DFT results

PBE0-D3(BJ) run on gas-phase reaction Nb(SiH3)Cl4 → NbCl4 + SiH3 finished: Nb-Si distance to the leaving ligand in the reactant = 2.636 Å, total Wiberg-Mayer bond order to the leaving ligand = 0.87, relaxed force constant of the bond that breaks = 126 N/m, Bader charge on the leaving ligand in the reactant = 0.07 e, electronic dissociation energy to unrelaxed fragments = 188 kJ/mol